Relaxed structures from a DFT study of Mg on Ga's site next to Zn on Ga's site in GaN (P63mc)

They can include metastable forms and reference structures, such as a clean host or a free molecule. Learned potentials proposed many of the starting structures, and made any amorphous part.

A periodic cell (Ga148MgN150Zn, charge -1, net moment 1 μB), relaxed in DD-r2SCAN (18.4% exact exchange):
300
Lattice="15.8551 0 0 -7.9275 13.7309 0 0 0 15.4707" pbc="T T T"
Ga 6.345 1.831 0.001
Mg -0.013 1.884 0.018
Zn 12.642 1.9 0.047
Ga 4.751 4.571 -0.001
Ga 7.934 4.572 -0.001
Ga -3.175 7.335 -0.001
Ga 3.174 7.324 0.002
Ga 6.343 7.316 0
Ga 9.51 7.326 0.001
Ga -4.758 10.071 0.001
Ga -1.586 10.074 -0.001
Ga 1.586 10.07 0
Ga 4.753 10.054 0.002
Ga 7.928 10.064 0.001
Ga 6.327 12.765 0.008
N 3.17 1.829 1.945
N 6.344 1.83 1.946
N 9.517 1.829 1.944
N -1.586 4.59 1.949
N 1.584 4.581 1.946
N 4.756 4.575 1.945
N 7.929 4.575 1.945
N 11.1 4.582 1.946
N -3.173 7.33 1.946
N 0.002 7.329 1.946
N 3.173 7.324 1.947
N 6.342 7.32 1.946
N 9.511 7.325 1.947
N -4.758 10.07 1.947
N -1.586 10.073 1.945
N 1.586 10.07 1.946
N 4.756 10.065 1.947
N 7.926 10.067 1.946
N -6.343 12.813 1.947
N -3.172 12.816 1.944
N 0.001 12.816 1.944
N 3.171 12.813 1.947
N 6.339 12.809 1.948
N -0.007 1.831 2.035
N 12.688 1.834 2.029
Ga 1.569 0.923 2.582
Ga 4.752 0.918 2.574
Ga 7.933 0.918 2.575
Ga 11.113 0.919 2.584
Ga 14.272 0.925 2.596
Ga -0.007 3.654 2.584
Ga 3.163 3.659 2.572
Ga 6.342 3.661 2.576
Ga 9.521 3.66 2.574
Ga 12.693 3.659 2.583
Ga -1.586 6.409 2.576
Ga 1.583 6.406 2.576
Ga 4.755 6.405 2.577
Ga 7.929 6.405 2.577
Ga 11.1 6.408 2.576
Ga -3.172 9.157 2.578
Ga 0 9.156 2.577
Ga 3.17 9.153 2.579
Ga 6.342 9.152 2.578
Ga 9.513 9.155 2.578
Ga -4.76 11.904 2.577
Ga -1.586 11.904 2.576
Ga 1.588 11.902 2.577
Ga 4.755 11.901 2.581
Ga 7.927 11.904 2.578
N 1.595 0.911 4.538
N 4.758 0.916 4.522
N 7.926 0.916 4.522
N 11.09 0.911 4.537
N -0.001 3.674 4.541
N 3.171 3.662 4.523
N 6.342 3.662 4.522
N 9.513 3.662 4.523
N 12.684 3.672 4.54
N -1.586 6.416 4.525
N 1.586 6.411 4.524
N 4.756 6.407 4.523
N 7.927 6.407 4.523
N 11.097 6.412 4.524
N -3.171 9.157 4.524
N -0.001 9.157 4.523
N 3.17 9.153 4.525
N 6.342 9.151 4.524
N 9.513 9.154 4.524
N -4.756 11.899 4.524
N -1.586 11.902 4.522
N 1.584 11.899 4.523
N 4.755 11.896 4.527
N 7.928 11.897 4.526
N 14.267 0.904 4.554
Ga 0 1.832 5.146
Ga 3.171 1.83 5.157
Ga 6.342 1.831 5.154
Ga 9.512 1.831 5.157
Ga 12.683 1.832 5.15
Ga -1.585 4.583 5.161
Ga 1.584 4.579 5.157
Ga 4.755 4.575 5.154
Ga 7.928 4.576 5.154
Ga 11.099 4.579 5.156
Ga -3.172 7.326 5.155
Ga 0 7.325 5.155
Ga 3.17 7.322 5.155
Ga 6.342 7.321 5.156
Ga 9.513 7.323 5.156
Ga -4.757 10.071 5.156
Ga -1.586 10.072 5.156
Ga 1.585 10.07 5.156
Ga 4.756 10.067 5.155
Ga 7.927 10.069 5.155
Ga -6.341 12.816 5.158
Ga -3.172 12.817 5.154
Ga 0 12.817 5.154
Ga 3.169 12.815 5.158
Ga 6.341 12.813 5.163
N 0.001 1.832 7.1
N 3.173 1.832 7.104
N 6.342 1.831 7.1
N 9.509 1.832 7.103
N 12.681 1.832 7.102
N -1.586 4.582 7.107
N 1.588 4.58 7.103
N 4.757 4.577 7.1
N 7.926 4.577 7.1
N 11.094 4.581 7.102
N -3.173 7.326 7.1
N 0 7.326 7.1
N 3.171 7.323 7.101
N 6.342 7.321 7.101
N 9.511 7.324 7.101
N -4.757 10.07 7.101
N -1.586 10.071 7.101
N 1.585 10.069 7.101
N 4.756 10.065 7.1
N 7.927 10.066 7.1
N -6.342 12.813 7.103
N -3.171 12.816 7.1
N -0.001 12.816 7.1
N 3.169 12.813 7.103
N 6.341 12.81 7.108
Ga 1.583 0.917 7.732
Ga 4.756 0.916 7.735
Ga 7.926 0.916 7.735
Ga 11.098 0.916 7.73
Ga 14.27 0.917 7.728
Ga 0 3.661 7.731
Ga 3.171 3.662 7.734
Ga 6.341 3.661 7.734
Ga 9.512 3.662 7.734
Ga 12.682 3.664 7.729
Ga -1.586 6.411 7.734
Ga 1.584 6.409 7.734
Ga 4.756 6.406 7.735
Ga 7.927 6.407 7.735
Ga 11.098 6.409 7.734
Ga -3.172 9.155 7.735
Ga -0.001 9.155 7.735
Ga 3.17 9.153 7.734
Ga 6.342 9.152 7.734
Ga 9.513 9.153 7.735
Ga -4.757 11.901 7.735
Ga -1.586 11.902 7.735
Ga 1.584 11.9 7.735
Ga 4.754 11.896 7.731
Ga 7.929 11.897 7.732
N 1.584 0.915 9.677
N 4.757 0.915 9.679
N 7.926 0.915 9.679
N 11.095 0.914 9.674
N 14.269 0.914 9.675
N 0 3.663 9.674
N 3.172 3.662 9.676
N 6.342 3.661 9.679
N 9.511 3.662 9.677
N 12.681 3.666 9.67
N -1.586 6.414 9.675
N 1.584 6.41 9.677
N 4.756 6.406 9.679
N 7.927 6.407 9.679
N 11.098 6.411 9.677
N -3.172 9.156 9.679
N -0.001 9.156 9.679
N 3.169 9.152 9.678
N 6.341 9.151 9.679
N 9.513 9.153 9.679
N -4.756 11.9 9.678
N -1.586 11.901 9.68
N 1.582 11.899 9.678
N 4.751 11.893 9.672
N 7.93 11.894 9.672
Ga -0.001 1.834 10.314
Ga 3.169 1.831 10.313
Ga 6.341 1.83 10.315
Ga 9.513 1.831 10.312
Ga 12.68 1.836 10.302
Ga -1.587 4.58 10.307
Ga 1.585 4.577 10.311
Ga 4.755 4.575 10.316
Ga 7.928 4.575 10.315
Ga 11.098 4.578 10.312
Ga -3.171 7.325 10.315
Ga -0.001 7.324 10.315
Ga 3.169 7.321 10.314
Ga 6.341 7.321 10.314
Ga 9.513 7.323 10.314
Ga -4.757 10.07 10.314
Ga -1.586 10.071 10.315
Ga 1.585 10.069 10.314
Ga 4.755 10.066 10.312
Ga 7.927 10.067 10.313
Ga -6.344 12.815 10.31
Ga -3.173 12.817 10.316
Ga 0 12.816 10.315
Ga 3.171 12.814 10.309
Ga 6.341 12.807 10.294
N 12.676 1.839 12.241
N -1.589 4.589 12.236
N 1.59 4.581 12.247
N 11.094 4.582 12.249
N -6.346 12.809 12.248
N 3.173 12.81 12.248
N 6.339 12.794 12.228
N -0.004 1.834 12.26
N 3.172 1.833 12.251
N 6.342 1.83 12.259
N 9.512 1.832 12.252
N 4.757 4.575 12.259
N 7.927 4.575 12.259
N -3.174 7.328 12.256
N 0.001 7.327 12.257
N 3.172 7.322 12.256
N 6.342 7.319 12.258
N 9.511 7.324 12.257
N -4.758 10.07 12.257
N -1.586 10.072 12.258
N 1.586 10.069 12.257
N 4.755 10.061 12.255
N 7.926 10.064 12.257
N -3.173 12.817 12.259
N 0.001 12.816 12.259
Ga 14.254 0.902 12.835
Ga 1.587 0.911 12.904
Ga 4.752 0.919 12.895
Ga 7.931 0.918 12.894
Ga 11.102 0.914 12.892
Ga -0.007 3.682 12.903
Ga 3.165 3.661 12.894
Ga 6.342 3.661 12.894
Ga 9.519 3.661 12.893
Ga 12.688 3.673 12.901
Ga -1.587 6.409 12.896
Ga 1.584 6.406 12.895
Ga 4.755 6.405 12.893
Ga 7.928 6.405 12.893
Ga 11.099 6.408 12.894
Ga -3.173 9.156 12.894
Ga 0 9.155 12.894
Ga 3.169 9.151 12.892
Ga 6.341 9.15 12.893
Ga 9.513 9.153 12.892
Ga -4.762 11.902 12.895
Ga -1.587 11.903 12.894
Ga 1.588 11.901 12.894
Ga 4.755 11.894 12.886
Ga 7.925 11.899 12.886
N 14.218 0.804 14.753
N 1.623 0.876 14.812
N 4.765 0.918 14.838
N 7.933 0.918 14.838
N 11.078 0.876 14.808
N 3.167 3.663 14.837
N 6.344 3.662 14.838
N 9.52 3.663 14.837
N 12.692 3.747 14.809
N -0.008 3.769 14.804
N 1.596 6.431 14.836
N 4.758 6.405 14.838
N 7.928 6.405 14.837
N 11.09 6.427 14.837
N -1.589 6.453 14.835
N 6.342 9.146 14.838
N -3.173 9.165 14.837
N 0.001 9.165 14.837
N 3.17 9.151 14.836
N 9.511 9.155 14.837
N -4.753 11.89 14.837
N -1.585 11.905 14.838
N 1.583 11.893 14.837
N 4.744 11.871 14.832
N 7.928 11.888 14.833
Ga 3.154 1.821 15.464
Ga 9.534 1.828 15.468
Ga -1.584 4.607 15.461
Ga 1.57 4.59 15.463
Ga 11.113 4.587 15.466
Ga 0.002 7.332 15.468
Ga -6.339 12.824 15.467
Ga -3.175 12.819 15.468
Ga 0.004 12.818 15.468
Ga 3.172 12.815 15.469

A periodic cell (Ga148MgN150Zn, charge -2), relaxed in DD-r2SCAN (18.4% exact exchange):
300
Lattice="15.8551 0 0 -7.9275 13.7309 0 0 0 15.4707" pbc="T T T"
Ga 3.17 1.817 0.005
Ga 6.342 1.829 0.004
Ga 9.51 1.83 0.003
Ga 4.747 4.572 0.002
Ga 7.925 4.577 0.002
Ga 11.105 4.573 0.001
Ga -3.172 7.326 0.003
Ga 3.172 7.325 0.002
Ga 6.341 7.323 0.002
Ga 9.512 7.325 0.002
Ga -4.755 10.07 0.004
Ga -1.587 10.069 0
Ga 1.586 10.069 -0.001
Ga 4.756 10.067 0.002
Ga 7.927 10.08 0.002
Ga -6.331 12.823 0.005
Ga -0.001 12.817 0
N 6.36 1.83 1.947
N 9.509 1.831 1.948
N 12.659 1.83 1.946
N 3.241 1.868 1.915
N -1.597 4.598 1.946
N 1.586 4.585 1.945
N 4.763 4.592 1.945
N 7.928 4.579 1.947
N 11.095 4.579 1.946
N -3.174 7.326 1.948
N 0 7.327 1.945
N 3.171 7.328 1.948
N 6.341 7.323 1.946
N 9.511 7.322 1.947
N -4.748 10.054 1.947
N -1.584 10.069 1.946
N 1.585 10.07 1.945
N 4.753 10.067 1.948
N 7.918 10.056 1.945
N -6.339 12.736 1.915
N -3.168 12.813 1.942
N 0.001 12.814 1.946
N 3.167 12.813 1.945
N 6.335 12.811 1.945
N -0.065 1.868 2
Zn 1.571 0.924 2.569
Ga 4.743 0.926 2.567
Ga 7.928 0.916 2.579
Ga 11.098 0.917 2.576
Ga 14.289 0.934 2.572
Ga -0.007 3.635 2.572
Ga 3.166 3.645 2.564
Ga 6.336 3.66 2.572
Ga 9.513 3.661 2.576
Ga 12.692 3.657 2.568
Ga -1.587 6.407 2.576
Ga 1.584 6.399 2.574
Ga 4.755 6.408 2.577
Ga 7.926 6.408 2.577
Ga 11.099 6.408 2.576
Ga -3.171 9.153 2.579
Ga 0 9.153 2.576
Ga 3.17 9.154 2.579
Ga 6.341 9.154 2.577
Ga 9.511 9.16 2.572
Ga -4.773 11.907 2.567
Ga -1.592 11.904 2.574
Ga 1.586 11.901 2.576
Ga 4.764 11.905 2.574
Ga 7.939 11.912 2.564
N 4.761 0.916 4.523
N 7.928 0.915 4.526
N 11.091 0.915 4.526
N 14.253 0.909 4.539
N -0.003 3.679 4.539
N 3.173 3.666 4.522
N 6.343 3.663 4.522
N 9.511 3.662 4.524
N 12.681 3.663 4.523
N -1.589 6.414 4.526
N 1.586 6.413 4.524
N 4.757 6.411 4.525
N 7.927 6.408 4.524
N 11.097 6.409 4.524
N -3.17 9.154 4.526
N -0.001 9.156 4.524
N 3.169 9.155 4.526
N 6.34 9.152 4.525
N 9.512 9.152 4.522
N -4.755 11.895 4.523
N -1.585 11.9 4.523
N 1.584 11.899 4.524
N 4.752 11.897 4.524
N 7.925 11.896 4.522
N 1.591 0.912 4.611
Ga 0.008 1.826 5.129
Ga 3.158 1.824 5.148
Ga 4.75 4.574 5.149
Ga 7.927 10.076 5.149
Ga -6.343 12.83 5.148
Ga -3.178 12.819 5.147
Ga 6.336 1.829 5.151
Ga 9.512 1.83 5.155
Ga 12.685 1.829 5.153
Ga -1.583 4.577 5.153
Ga 1.584 4.573 5.15
Ga 7.925 4.576 5.154
Ga 11.1 4.576 5.152
Ga -3.172 7.324 5.155
Ga 0 7.322 5.153
Ga 3.169 7.322 5.154
Ga 6.34 7.324 5.156
Ga 9.512 7.325 5.154
Ga -4.758 10.075 5.151
Ga -1.587 10.071 5.154
Ga 1.584 10.07 5.155
Ga 4.756 10.071 5.154
Ga -0.003 12.816 5.154
Ga 3.172 12.816 5.153
Ga 6.345 12.819 5.15
N -0.01 1.836 7.102
N 3.181 1.837 7.111
N 6.345 1.832 7.1
N 9.511 1.832 7.102
N 12.677 1.833 7.103
N -1.591 4.582 7.103
N 1.587 4.58 7.102
N 4.759 4.581 7.099
N 7.927 4.578 7.101
N 11.095 4.579 7.099
N -3.173 7.324 7.102
N -0.001 7.325 7.101
N 3.171 7.325 7.101
N 6.342 7.323 7.102
N 9.512 7.322 7.101
N -4.756 10.066 7.1
N -1.585 10.069 7.102
N 1.584 10.07 7.102
N 4.755 10.068 7.101
N 7.926 10.065 7.099
N -6.342 12.803 7.111
N -3.17 12.815 7.098
N 0 12.815 7.102
N 3.168 12.815 7.101
N 6.34 12.812 7.102
Ga 1.581 0.917 7.711
Ga 4.755 0.917 7.731
Ga 7.926 0.916 7.733
Ga 11.098 0.916 7.733
Ga 14.272 0.918 7.728
Ga -0.002 3.658 7.728
Ga 3.172 3.661 7.731
Ga 6.34 3.662 7.732
Ga 9.513 3.662 7.734
Ga 12.683 3.662 7.731
Ga -1.586 6.408 7.733
Ga 1.585 6.406 7.732
Ga 4.756 6.407 7.733
Ga 7.927 6.408 7.734
Ga 11.098 6.408 7.734
Ga -3.173 9.154 7.733
Ga -0.001 9.153 7.735
Ga 3.171 9.154 7.735
Ga 6.342 9.155 7.733
Ga 9.512 9.155 7.732
Ga -4.759 11.9 7.731
Ga -1.589 11.902 7.733
Ga 1.585 11.901 7.735
Ga 4.757 11.901 7.732
Ga 7.928 11.899 7.731
N 1.584 0.916 9.666
N 4.761 0.913 9.675
N 7.928 0.915 9.678
N 11.095 0.914 9.677
N 14.267 0.915 9.674
N -0.001 3.663 9.674
N 3.173 3.666 9.674
N 6.343 3.662 9.677
N 9.512 3.662 9.679
N 12.68 3.663 9.674
N -1.586 6.411 9.677
N 1.585 6.412 9.676
N 4.756 6.409 9.678
N 7.927 6.408 9.68
N 11.097 6.408 9.679
N -3.171 9.153 9.678
N 0 9.154 9.68
N 3.17 9.154 9.679
N 6.341 9.153 9.678
N 9.512 9.153 9.677
N -4.753 11.897 9.675
N -1.584 11.899 9.678
N 1.585 11.9 9.68
N 4.752 11.898 9.676
N 7.925 11.896 9.674
Ga 0.002 1.83 10.318
Ga 3.168 1.83 10.303
Ga 6.34 1.831 10.313
Ga 9.513 1.83 10.315
Ga 12.685 1.831 10.31
Ga -1.586 4.576 10.31
Ga 1.585 4.576 10.309
Ga 4.754 4.576 10.314
Ga 7.926 4.576 10.315
Ga 11.1 4.576 10.316
Ga -3.171 7.323 10.315
Ga 0 7.321 10.316
Ga 3.17 7.322 10.314
Ga 6.341 7.324 10.315
Ga 9.513 7.324 10.315
Ga -4.757 10.071 10.313
Ga -1.587 10.07 10.314
Ga 1.585 10.069 10.315
Ga 4.756 10.071 10.314
Ga 7.927 10.071 10.314
Ga -6.343 12.818 10.303
Ga -3.173 12.816 10.312
Ga -0.001 12.816 10.314
Ga 3.172 12.816 10.316
Ga 6.342 12.816 10.309
N 3.179 1.835 12.237
N 12.676 1.835 12.244
N -1.593 4.581 12.244
N 1.591 4.583 12.241
N -6.341 12.806 12.237
N 6.34 12.807 12.241
N 0.001 1.83 12.256
N 6.346 1.832 12.253
N 9.511 1.831 12.256
N 4.76 4.579 12.255
N 7.927 4.577 12.258
N 11.096 4.578 12.258
N -3.173 7.324 12.256
N 0 7.323 12.258
N 3.172 7.325 12.256
N 6.342 7.323 12.258
N 9.512 7.323 12.258
N -4.756 10.065 12.253
N -1.586 10.069 12.258
N 1.585 10.069 12.259
N 4.756 10.068 12.256
N 7.927 10.065 12.255
N -3.17 12.814 12.252
N 0 12.815 12.258
N 3.171 12.816 12.258
Ga 1.597 0.909 12.906
Ga 4.753 0.918 12.893
Ga 7.926 0.917 12.895
Ga 11.102 0.919 12.897
Ga 14.263 0.91 12.904
Ga 0.001 3.669 12.904
Ga 3.166 3.658 12.891
Ga 6.339 3.66 12.895
Ga 9.514 3.661 12.895
Ga 12.689 3.659 12.896
Ga -1.587 6.403 12.897
Ga 1.586 6.402 12.897
Ga 4.755 6.406 12.895
Ga 7.927 6.408 12.894
Ga 11.099 6.407 12.895
Ga -3.173 9.154 12.895
Ga -0.001 9.152 12.895
Ga 3.172 9.153 12.895
Ga 6.343 9.156 12.895
Ga 9.512 9.157 12.895
Ga -4.761 11.902 12.893
Ga -1.589 11.902 12.895
Ga 1.587 11.902 12.895
Ga 4.762 11.902 12.897
Ga 7.928 11.906 12.891
N 1.671 0.866 14.798
N 4.784 0.912 14.825
N 7.929 0.915 14.836
N 11.077 0.916 14.836
N 14.189 0.868 14.799
N 3.173 3.668 14.824
N 6.343 3.663 14.838
N 9.511 3.664 14.838
N 12.681 3.663 14.836
N 0 3.755 14.799
N -1.597 6.426 14.836
N 1.596 6.427 14.836
N 4.759 6.41 14.837
N 7.927 6.408 14.837
N 11.095 6.408 14.838
N -3.17 9.152 14.836
N 0 9.156 14.838
N 3.171 9.154 14.837
N 6.342 9.151 14.837
N 9.512 9.152 14.838
N -4.74 11.878 14.825
N -1.582 11.898 14.836
N 1.583 11.899 14.838
N 4.745 11.881 14.836
N 7.923 11.895 14.824
Mg 0.008 1.826 15.469
Ga 12.692 1.816 15.468
Ga -1.569 4.577 15.468
Ga 1.573 4.575 15.465
Ga 0 7.319 15.468
Ga -3.177 12.819 15.466
Ga 3.174 12.818 15.468
Ga 6.337 12.827 15.465

A periodic cell (Ga148MgN150Zn, net moment 2 μB), relaxed in r2SCAN:
300
Lattice="15.919 0 0 -7.9595 13.7863 0 0 0 15.5531" pbc="T T T"
Ga -0.015 1.824 0.012
Ga 9.548 1.838 0.003
Ga 12.731 1.837 0.004
Ga -1.612 4.591 0.012
Ga 7.961 4.598 0.003
Ga 11.132 4.599 0.006
Ga -3.185 7.353 0.003
Ga 6.362 7.35 -0.001
Ga 9.549 7.354 0.002
Ga -4.779 10.109 0.003
Ga -1.597 10.113 0.004
Ga 4.778 10.111 0.003
Ga 7.959 10.108 0.002
Ga -6.369 12.867 0.003
Ga -3.184 12.862 0.004
Ga -0.002 12.867 0.001
Ga 3.181 12.866 0.003
Ga 6.365 12.857 0.006
N 4.774 4.594 1.949
N 3.181 7.353 1.949
N -0.006 1.825 1.967
N 3.183 1.833 1.952
N 6.366 1.837 1.952
N 9.549 1.838 1.955
N 12.731 1.837 1.957
N -1.607 4.598 1.967
N 1.581 4.59 2.012
N 7.958 4.596 1.955
N 11.136 4.596 1.958
N -3.189 7.355 1.955
N -0.005 7.356 1.952
N 6.366 7.353 1.952
N 9.549 7.353 1.955
N -4.778 10.109 1.955
N -1.596 10.112 1.956
N 1.59 10.11 1.952
N 4.775 10.109 1.955
N 7.958 10.109 1.955
N -6.369 12.863 1.955
N -3.185 12.865 1.956
N -0.002 12.867 1.954
N 3.182 12.866 1.955
N 6.364 12.862 1.958
Ga 1.593 0.919 2.593
Ga 4.772 0.921 2.59
Ga 7.956 0.919 2.592
Ga 11.14 0.918 2.594
Ga 14.323 0.916 2.599
Ga 0.005 3.68 2.592
Ga 3.166 3.681 2.586
Ga 6.361 3.677 2.589
Ga 9.547 3.676 2.596
Ga 12.73 3.676 2.599
Ga -1.592 6.436 2.593
Ga 1.587 6.417 2.586
Ga 4.769 6.431 2.584
Ga 7.956 6.434 2.592
Ga 11.141 6.434 2.595
Ga -3.185 9.191 2.594
Ga -0.001 9.189 2.59
Ga 3.181 9.186 2.589
Ga 6.365 9.189 2.592
Ga 9.549 9.191 2.595
Ga -4.777 11.948 2.594
Ga -1.593 11.948 2.595
Ga 1.59 11.947 2.592
Ga 4.772 11.946 2.596
Ga 7.958 11.947 2.595
N 1.591 0.917 4.548
N 4.776 0.917 4.544
N 7.958 0.919 4.545
N 11.14 0.918 4.547
N 6.368 3.676 4.543
N 9.549 3.676 4.548
N -1.595 6.435 4.548
N 4.775 6.434 4.541
N 7.958 6.434 4.546
N 11.141 6.434 4.548
N -3.186 9.192 4.547
N -0.003 9.194 4.544
N 3.183 9.193 4.543
N 6.367 9.191 4.546
N 9.55 9.191 4.547
N -4.777 11.947 4.547
N -1.593 11.948 4.547
N 1.59 11.949 4.545
N 4.773 11.948 4.548
N 7.958 11.947 4.548
N 14.322 0.916 4.551
N -0.012 3.67 4.556
N 3.188 3.672 4.551
N 12.729 3.675 4.551
N 1.589 6.441 4.551
Ga -0.004 1.838 5.185
Ga 3.184 1.838 5.182
Ga 6.366 1.839 5.182
Ga 9.549 1.838 5.186
Ga 12.732 1.837 5.187
Ga -1.595 4.594 5.185
Ga 1.589 4.595 5.168
Ga 4.774 4.595 5.18
Ga 7.957 4.596 5.183
Ga 11.14 4.596 5.187
Ga -3.185 7.353 5.185
Ga -0.001 7.354 5.182
Ga 3.182 7.353 5.18
Ga 6.365 7.352 5.181
Ga 9.549 7.353 5.186
Ga -4.777 10.11 5.186
Ga -1.593 10.11 5.184
Ga 1.591 10.11 5.182
Ga 4.774 10.109 5.183
Ga 7.958 10.109 5.186
Ga -6.369 12.867 5.184
Ga -3.185 12.867 5.184
Ga -0.001 12.867 5.185
Ga 3.182 12.867 5.186
Ga 6.365 12.866 5.187
N -0.001 1.838 7.139
N 3.185 1.836 7.135
N 6.368 1.838 7.135
N 9.551 1.839 7.139
N 12.734 1.838 7.14
N -1.593 4.597 7.139
N 1.592 4.597 7.129
N 4.779 4.597 7.133
N 7.961 4.597 7.137
N 11.143 4.597 7.14
N -3.186 7.354 7.137
N -0.002 7.356 7.135
N 3.186 7.356 7.133
N 6.369 7.355 7.135
N 9.551 7.354 7.139
N -4.776 10.111 7.139
N -1.593 10.111 7.137
N 1.592 10.112 7.135
N 4.776 10.112 7.137
N 7.96 10.111 7.139
N -6.368 12.866 7.137
N -3.184 12.867 7.137
N 0 12.868 7.138
N 3.183 12.868 7.139
N 6.367 12.867 7.14
Ga 1.593 0.92 7.772
Ga 4.776 0.92 7.774
Ga 7.959 0.92 7.776
Ga 11.143 0.92 7.779
Ga 14.328 0.921 7.777
Ga 0.004 3.679 7.774
Ga 3.184 3.678 7.766
Ga 6.368 3.677 7.773
Ga 9.551 3.677 7.777
Ga 12.736 3.677 7.777
Ga -1.592 6.435 7.772
Ga 1.593 6.435 7.766
Ga 4.777 6.435 7.771
Ga 7.959 6.434 7.775
Ga 11.143 6.434 7.778
Ga -3.184 9.192 7.776
Ga 0 9.192 7.774
Ga 3.184 9.192 7.773
Ga 6.367 9.191 7.775
Ga 9.551 9.192 7.777
Ga -4.776 11.949 7.776
Ga -1.592 11.949 7.776
Ga 1.592 11.949 7.776
Ga 4.776 11.949 7.777
Ga 7.959 11.949 7.778
N 1.595 0.918 9.721
N 4.779 0.918 9.726
N 7.96 0.92 9.73
N 11.144 0.92 9.732
N 14.326 0.921 9.729
N 0.006 3.68 9.727
N 3.19 3.675 9.716
N 6.372 3.676 9.725
N 9.553 3.677 9.73
N 12.736 3.676 9.729
N -1.592 6.438 9.722
N 1.593 6.441 9.716
N 4.779 6.436 9.722
N 7.961 6.435 9.729
N 11.144 6.434 9.731
N -3.184 9.192 9.73
N 0 9.196 9.726
N 3.185 9.197 9.725
N 6.368 9.193 9.729
N 9.551 9.192 9.731
N -4.776 11.949 9.73
N -1.592 11.949 9.729
N 1.592 11.95 9.73
N 7.96 11.95 9.731
N 4.776 11.951 9.73
Ga 0.004 1.842 10.373
Ga 3.184 1.839 10.361
Ga 6.368 1.84 10.368
Ga 9.552 1.839 10.37
Ga 12.737 1.84 10.372
Ga -1.587 4.599 10.373
Ga 1.604 4.603 10.372
Ga 4.778 4.597 10.36
Ga 7.961 4.597 10.367
Ga 11.146 4.596 10.37
Ga -3.182 7.352 10.37
Ga 0 7.354 10.361
Ga 3.186 7.355 10.36
Ga 6.367 7.354 10.367
Ga 9.552 7.353 10.369
Ga -4.776 10.111 10.368
Ga -1.592 10.111 10.368
Ga 1.592 10.111 10.368
Ga 4.777 10.112 10.367
Ga 7.959 10.112 10.369
Ga -6.368 12.871 10.37
Ga -3.184 12.868 10.368
Ga 0 12.868 10.368
Ga 3.184 12.868 10.37
Ga 6.368 12.871 10.37
N 0.003 1.779 12.303
N 3.187 1.83 12.308
N 6.369 1.839 12.321
N 9.551 1.838 12.323
N 12.735 1.839 12.326
N -1.642 4.629 12.303
N 1.647 4.628 12.296
N 4.795 4.601 12.306
N 7.964 4.598 12.32
N 11.137 4.597 12.323
N -3.189 7.362 12.323
N -0.007 7.361 12.308
N 3.197 7.368 12.306
N 6.372 7.356 12.32
N 9.552 7.354 12.322
N -4.776 10.111 12.322
N -1.593 10.113 12.32
N 1.592 10.112 12.321
N 4.779 10.114 12.32
N 7.961 10.111 12.322
N -6.363 12.86 12.323
N -3.182 12.866 12.32
N 0 12.868 12.322
N 3.183 12.868 12.323
N 6.365 12.862 12.323
Ga 1.594 0.923 12.964
Ga 4.776 0.92 12.962
Ga 7.959 0.919 12.962
Ga 11.145 0.921 12.963
Ga 14.333 0.925 12.966
Zn 0.024 3.691 12.972
Ga 3.2 3.673 12.962
Ga 6.372 3.677 12.962
Ga 9.551 3.675 12.963
Ga 12.742 3.68 12.966
Ga -1.588 6.435 12.964
Ga 4.775 6.434 12.957
Ga 7.96 6.435 12.961
Ga 11.145 6.434 12.963
Ga 1.596 6.451 12.962
Ga -3.182 9.196 12.964
Ga 0 9.192 12.962
Ga 3.186 9.196 12.962
Ga 6.368 9.192 12.961
Ga 9.552 9.192 12.962
Ga -4.771 11.949 12.964
Ga -1.59 11.95 12.962
Ga 1.591 11.949 12.962
Ga 4.774 11.95 12.963
Ga 7.96 11.951 12.963
N 1.59 0.914 14.917
N 4.785 0.901 14.912
N 7.96 0.918 14.914
N 11.139 0.917 14.916
N 14.311 0.899 14.917
N -0.116 3.61 14.924
N 3.262 3.627 14.874
N 6.387 3.675 14.912
N 9.549 3.675 14.915
N 12.709 3.673 14.917
N -1.598 6.436 14.917
N 4.775 6.434 14.909
N 7.96 6.435 14.914
N 11.14 6.436 14.916
N 1.587 6.527 14.874
N -3.187 9.193 14.915
N -0.012 9.209 14.912
N 3.191 9.209 14.912
N 6.368 9.192 14.914
N 9.55 9.191 14.914
N -4.776 11.945 14.915
N -1.593 11.949 14.914
N 4.772 11.948 14.915
N 7.959 11.946 14.916
N 1.59 11.951 14.914
Ga 3.191 1.842 15.546
Mg 1.593 4.597 15.515
Ga 4.773 4.584 15.543
Ga 0.006 7.358 15.546
Ga 3.172 7.357 15.543
Ga 6.365 1.838 15.551
Ga 1.59 10.109 15.551
